Calculated properties

Calculations on MgBaTeSe (Pm) with SevenNet-l3i5 (machine-learned potential) yield a transverse elastic wave velocity in the polycrystal of 1.803 km/s and a Debye temperature from elastic constants of 188.4 K.
With PBEsol, we obtain for Be2SbN3 (Cmc21) a transverse elastic wave velocity in the polycrystal of 4.737 km/s and a Debye temperature from elastic constants of 733.2 K.
Calculations on CdZn3Mg2Se6 (P1) with PET-OMat-S (machine-learned potential) yield a transverse elastic wave velocity in the polycrystal of 2.128 km/s and a Debye temperature from elastic constants of 240.3 K.
With PET-MAD-S 1.6 (machine-learned potential), we obtain for Ba8Cu3Au (C2/m) a transverse elastic wave velocity in the polycrystal of 1.401 km/s and a Debye temperature from elastic constants of 135.0 K.